Calculated properties

Compound	Symmetry	Method	Result
C<sub>24</sub>H<sub>20</sub>N<sub>2</sub>O<sub>10</sub>	P1	r²SCAN+rVV10	ΔH<sub>f</sub> -0.39 eV per atom
Sr<sub>2</sub>NbN<sub>3</sub>	C2/c	r2SCAN meta-GGA	Bader volume averaged over Sr sites 18.3 Å3; Bader volume averaged over Nb sites 11.8 Å3; Bader volume averaged over N sites 18.9 Å3
Ba<sub>2</sub>SeBr<sub>2</sub>	R-3m	HSE06 hybrid DFT	calculated min. direct gap 4.26 eV; calculated band gap including spin-orbit coupling 3.93 eV; calculated SOC-corrected minimum direct gap 4.15 eV
FrSr2IO6	R3	r2SCAN meta-GGA	ΔH<sub>f</sub> -1.79 eV per atom